## alpha-germanium, Al–F defect pair (Al_Ge–F_i), at the measured lattice, charge 0, C1 but nearly Cs symmetry, local vibrational mode: the highest of 4, shared by the defect's Al and F
HSE06 results
remark: the cell may be too small
harmonic wavenumber (64-site cell, one k-point): 636 cm-1

## amorphous SiO2 with 4.1 OH per nm², band of the antisymmetric C-H stretch of CH3 bonded to Si (4 modes per cell) at the reacting site after the step O-H* + SiMe3(NEt2) → O-SiMe2(NEt2)* + CH4, 1.5 nm² cell
PBEsol results
remark: such values missed their lab check in r2SCAN+rVV10; one small patch, and a learned potential made the glass; the product may have lower forms
harmonic wavenumber (intensity-weighted mean): 3043 cm-1

## clean (0001) surface of ruthenium, band of the C-H stretch of CH bonded to two C and Ru (7 modes per cell) at the reacting site after the step RuCp2 → C10H9Ru* + H* (RuCp2 dissociates at a C-H bond of a ring), 1.0 nm² cell
PBEsol results
remark: such values missed their lab check in r2SCAN+rVV10; the product may have lower forms
harmonic wavenumber (intensity-weighted mean): 3152 cm-1

## hexagonal La2O3 [P-3m1], Hf on La's site next to Si on La's site, charge +2, at a 4-fold site of O, C1 but nearly Cs symmetry, local vibrational mode: the 3rd highest of 4 found about its light atoms, mainly a stretch of O-Si
r²SCAN results
remark: its lab check passed, but had no case like this
harmonic wavenumber: 817 cm-1
harmonic wavenumber (³⁰Si in place of ²⁸Si at the defect's Si): 813 cm-1
harmonic wavenumber (¹⁸O in place of ¹⁶O at an O 1.68 Å from the defect's Si): 787 cm-1

## zinc blende aluminum arsenide, O–O defect pair (OAs–OAs), charge +2, C2v symmetry, local vibrational mode: the highest of 10 found about its light atoms, shared by the defect's O and O
RPBE at r2SCAN's lattice results
remark: further local modes may be missing
harmonic wavenumber (64-site cell, one k-point): 488 cm-1

## cubic yttrium oxide [Ia-3], Al–Hf defect pair (AlY–HfY), charge 0, C1 symmetry, local vibrational mode: the 2nd highest of 2 found about its light atoms, mainly a stretch of O-Al
RPBE at r2SCAN's lattice results
remark: its lab check passed, but had no case like this
harmonic wavenumber: 648 cm-1

## zinc blende SiGe, Ga–O defect pair (Ga_Si–O_i), an ordered alloy, charge -1, Cs symmetry, local vibrational mode: the 2nd highest of 3
HSE06 at r2SCAN's lattice results
harmonic wavenumber (64-site cell, one k-point): 508 cm-1

## Si(110) surface with all other sites capped by H, band of the Si-H stretch of SiH bonded to Ge and two Si (one mode per cell) beside the reacting site before the step SiH2Cl2(g) → SiH2Cl* + Cl* (at two bonded surface atoms (bare Si and bare Ge)), 1.3 nm² cell
PBEsol results
harmonic wavenumber: 2064 cm-1

## wurtzite GaN [P63mc], B on Ga's site next to Mn on Ga's site, charge +1, C1 symmetry, local vibrational mode: the highest of 10
HSE06 at r2SCAN's lattice results
remark: may lie within the host's longitudinal optical band
harmonic wavenumber: 780 cm-1

## zinc blende indium phosphide, P antisite on the In site (PIn), charge +1, Td symmetry, local vibrational mode: the 2nd highest of 4, mostly of atoms other than the defect's P, 3-fold degenerate, in a phonon gap
RPBE at r2SCAN's lattice results
remark: its lab check passed, but had no case like this; the structure changed as it relaxed; the cell may be too small
harmonic wavenumber (64-site cell, one k-point): 278 cm-1

## orthorhombic HfO2 (hafnium oxide) [Pca21], C–Sr defect pair (CO–SrHf), charge -2, at a 4-fold site of O, C1 symmetry, local vibrational mode: the only one, an asymmetric Hf-C-Hf stretch
HSE06 at r2SCAN's lattice results
remark: its lab check passed, but had no case like this
harmonic wavenumber: 901 cm-1

## hydroxylated α-Al2O3(0001) surface with 15.3 bridging OH groups per nm², band of the Hf-O stretch of O bonded to two Al and Hf (mixed with the Al-O stretch of O bonded to two Al and Hf; one mode per cell) at the reacting site after the step O-H* + HfBr4 → O-HfBr3* + HBr, 1.4 nm² cell
rev-vdW-DF2 results
remark: such values missed their lab check in r2SCAN+rVV10; the product may have lower forms
harmonic wavenumber: 736 cm-1

## clean β-Ga2O3(010) slab, band of the rock of CH3 bonded to N (the 2nd highest in wavenumber of 3 such; one mode per cell) at the reacting site after the step SiMe3(NMe2) → SiMe3* + NMe2*, 1.4 nm² cell
PBEsol results
remark: such values missed their lab check in r2SCAN+rVV10; the product may have lower forms
harmonic wavenumber: 1142 cm-1

## 2H-WS2 [P63/mmc], Mo on W's site next to interstitial H, 2H polytype, at the measured lattice, charge +1, Cs symmetry, local vibrational mode: the highest of 5
r²SCAN results
harmonic wavenumber: 1590 cm-1
harmonic wavenumber (D in place of the defect's H): 1127 cm-1

## clean (110) surface of molybdenum, band of the in-plane vibration of H bonded to three Mo (mixed with the up-and-down vibration of H bonded to three Mo; 2 modes per cell) at the reacting site after the step Me* → CH2* + H* (earlier: Me is adsorbed alone), 1.1 nm² cell
PBEsol results
remark: such values missed their lab check in r2SCAN+rVV10; the product may have lower forms
harmonic wavenumber (intensity-weighted mean): 822 cm-1

## 3C-silicon carbide, C–vacancy defect pair (CSi–VSi), 3C polytype, charge -1, Cs symmetry, local vibrational mode: the 3rd highest of 3, mostly of atoms other than the defect's C, in a phonon gap
HSE06 at r2SCAN's lattice results
remark: its lab check passed, but had no case like this
harmonic wavenumber: 707 cm-1

## amorphous InGaZnO4 with 6.9 OH per nm², band of the O-H stretch of hydrogen-bonded OH bonded to Ga and In (the lower in wavenumber of 2 such; one mode per cell) at the reacting site after the step O-H* + WF6 → O-WF5* + HF, 1.2 nm² cell
rev-vdW-DF2 results
remark: such values missed their lab check in r2SCAN+rVV10; one small patch, and a learned potential made the glass; the product may have lower forms
harmonic wavenumber: 3101 cm-1

## B1 magnesium oxide, B–Ga defect pair (BMg–GaMg), charge 0, Cs symmetry, local vibrational mode: the 2nd highest of 3
HSE06 at r2SCAN's lattice results
remark: its lab check passed, but had no case like this
harmonic wavenumber: 1103 cm-1

## zincite (zinc oxide), Ag–Li defect pair (Ag_Zn–Li_i), charge 0, Cs symmetry, local vibrational mode: the 2nd highest of 6
RPBE at r2SCAN's lattice results
remark: its lab check passed, but had no case like this; may lie within the host's longitudinal optical band
harmonic wavenumber: 613 cm-1

## β-Si3N4(0001) with NH2 and NH coverages of 6.0 and 6.0 nm⁻², band of the less bonded N-H stretch of hydrogen-bonded NH2 bonded to Hf and Si (one mode per cell) at the reacting site after the step N-H* + HfI4 → N-HfI3* + HI, 1.5 nm² cell
PBEsol results
remark: such values missed their lab check in r2SCAN+rVV10; the product may have lower forms
harmonic wavenumber: 3301 cm-1

## bare AlN(10-10), band of the C-H stretch of CH3 bonded to N (the 3rd highest in wavenumber of 6 such; one mode per cell) at the reacting site after the step Hf(NMe2)4 → Hf(NMe2)3* + NMe2*, 0.9 nm² cell
PBEsol results
remark: the product may have lower forms
harmonic wavenumber: 3008 cm-1

## zinc blende gallium arsenide [F-43m], Zn–Li defect pair (Zn_Ga–Li_i), charge 0, C2v symmetry, local vibrational mode: the 3rd highest of 3
r²SCAN results
harmonic wavenumber: 363 cm-1
harmonic wavenumber (64-site cell, one k-point): 354 cm-1
harmonic wavenumber (⁶Li in place of ⁷Li at the defect's Li): 388 cm-1